We ran DFT (PBEsol) on interfacial Ta in the Rh(111)/N-TiN(111) coincidence interface (N-terminated TiN) (areal solute density 1/1.00 nm⁻², commensurate 16:13 surface cells, θ = 13.9°, ε(TiN) = -0.4%, -0.4%) (remark: not checked against measurements; an idealized interface, with no sites tried inside the TiN) and found that its E$_{seg}$ at the most favorable segregation site, relative to a substitutional site in bulk Rh (negative if bound) is -1.20 eV.